DFT results

fcc Ni, neutral point defect O_i, 27-atom cell by DFT (PBE) => max. displacement of host atoms 0.133 Å
Nb2TiC3 (#12), point defect Si_C (site 1 of 2), 1 in 15 by DFT (PBE) => cell parameter a 5.503 Å, lattice parameter b 9.507 Å, unit-cell edge length c 3.172 Å, average of the 6 shortest interatomic distances from the doping site 2.413 Å, lattice volume change on a per-atom basis 3.380 %
VTaNbC3 (Imm2), (010) surface, 8.8 Å film by DFT (PBE) => work function φ 3.8 eV
fcc Tc(001), 15.5 Å film by DFT (PBE) => work function φ 4.5 eV; vs observed: Tc (P63/mmc): work function = 4.58 eV (polycrystal)
ZrO2 (P42/nmc) by DFT (r2SCAN) => cell parameter a 3.603 Å, unit-cell edge length c 5.226 Å; vs observed: a = 5.11 Å (tetragonal, face-centred fluorite-type cell)
C15 TaV2 (Fd-3m), neutral Ta vacancy, 24-atom cell, V-rich by LAK (remark: doubtful: it includes the strain energy of another functional's geometry) => defect formation energy 5.6 eV
Mg3CdZn4O8 (R-3m) by SevenNet-l3i5 (machine-learned potential) => B0 159 GPa
Pt6SiGe2 (#174) by PET-OMat-S (machine-learned potential) => volume per atom 16 A^3/atom
BiSbS2I2 (#26), two-dimensional crystal, 1 layer by PBEsol+D3(BJ) => cleavage energy Ecl 1.0 J/m²
spinel ZnGa2O4, neutral point defect V_Ga, 28-atom cell by DFT (PBEsol) => net spin magnetization integrated over the cell 3.001 μ_B, maximum site-projected spin moment 0.365 μ_B
ZrCoH3 (Cmcm), (100) surface, 3.5 Å film by DFT (PBE) => net magnetization 0.3 Bohr magnetons per atom
In2CS(11-20) (#156), 7.6 Å film by DFT (PBEsol) => mean nearest-neighbor separation 2.232 Å, slab thickness between the outermost nuclei 6.039 Å, shortest interatomic contact 2.090 Å